Computed values

Zr₃As in Pm3̄n was studied in PBEsol (remark: without LO-TO splitting), where its highest Γ-point phonon frequency equals 226 1/cm.
MgYScNi₂ in I4̄m2 was studied in PBEsol (remark: without LO-TO splitting), where its highest Γ-point phonon frequency equals 340 1/cm.
PbZn₄Se₂Te₃ in R3m (on the lattice of CdZn4Se2Te3) was studied in PBEsol (remark: without LO-TO splitting), where its highest Γ-point phonon frequency equals 243 1/cm.
Within PBEsol, La₃Tl₃S₃TeSe₂ in Cm (+3.6% shear strain between [100] and [010]) (remark: without LO-TO splitting) is found to have a highest Γ-point phonon frequency of 225 1/cm.
SrRuIrSe6 in P312 was studied in SevenNet-l3i5 (machine-learned potential) (remark: without LO-TO splitting), where its highest Γ-point phonon frequency equals 214 1/cm.
Within PBEsol, CuSi2P3 in Imm2 (-3% biaxial strain in the (100) plane) (remark: without LO-TO splitting) is found to have a highest Γ-point phonon frequency of 545 1/cm.
Within SevenNet-l3i5 (machine-learned potential), CdSn₄Te₅ in I4 (remark: without LO-TO splitting) is found to have a highest Γ-point phonon frequency of 106 1/cm.
Within PET-MAD-S 1.6 (machine-learned potential), CaLuS₂ in P4/mmm (remark: without LO-TO splitting) is found to have a highest Γ-point phonon frequency of 311 1/cm.
Within r²SCAN, GaAl₂N₃ in I4/mmm (-1.6% biaxial strain in the (001) plane) (remark: without LO-TO splitting) is found to have a highest Γ-point phonon frequency of 735 1/cm.
VWMo2Si8 in P4/mmm was studied in PET-OMat-S (machine-learned potential) (remark: without LO-TO splitting), where its highest Γ-point phonon frequency equals 417 1/cm.
In₂GaSb₃ in Imm2 was studied in PET-OMAD-S (machine-learned potential) (remark: without LO-TO splitting), where its highest Γ-point phonon frequency equals 201 1/cm.
TlClBr2 in P1 was studied in r2SCAN+D3(BJ) (remark: without LO-TO splitting), where its highest Γ-point phonon frequency equals 222 1/cm.
Within PBEsol, ordered MgSe₀.₄Te₀.₆ in R3m (remark: without LO-TO splitting) is found to have a highest Γ-point phonon frequency of 309 1/cm.
Within r²SCAN, Sc₄GeO₈ in C2/m (remark: without LO-TO splitting) is found to have a highest Γ-point phonon frequency of 718 1/cm.
Within r²SCAN, Ge₃C in P3̄m1 (remark: without LO-TO splitting) is found to have a highest Γ-point phonon frequency of 632 1/cm.
Within r²SCAN, Heusler TaNi₂Al (-0.5% biaxial strain in the (001) plane) (remark: without LO-TO splitting) is found to have a highest Γ-point phonon frequency of 311 1/cm.
ScInAlN3 in P3m1 (at 2 GPa) was studied in PBEsol (remark: without LO-TO splitting), where its highest Γ-point phonon frequency equals 669 1/cm.
In₂Ga₃NAs₄ in R3m was studied in PBEsol (remark: without LO-TO splitting), where its highest Γ-point phonon frequency equals 564 1/cm.
Within PET-MAD-S 1.6 (machine-learned potential), ordered Be₂Zr₀.₅Ti₀.₅ in Immm (+1% biaxial strain in the (001) plane, other dimensions held) (remark: without LO-TO splitting) is found to have a highest Γ-point phonon frequency of 601 1/cm.
Within PBEsol, LaNiGe₂ in R3̄m (remark: without LO-TO splitting) is found to have a highest Γ-point phonon frequency of 232 1/cm.
Within PET-OMat-S (machine-learned potential), FeAs₂ in I4/mcm (remark: without LO-TO splitting) is found to have a highest Γ-point phonon frequency of 222 1/cm.
Within r²SCAN, K₃Au₂I in P4/mmm (remark: without LO-TO splitting) is found to have a highest Γ-point phonon frequency of 140 1/cm.
Within HSE06, TiVPd2Si4 in P4/mmm (remark: without LO-TO splitting) is found to have a highest Γ-point phonon frequency of 359 1/cm.
Within PBEsol, ZnIn₃AsTe₄ in P1 (on the lattice of ZnIn3AsSe4) (remark: without LO-TO splitting) is found to have a highest Γ-point phonon frequency of 266 1/cm.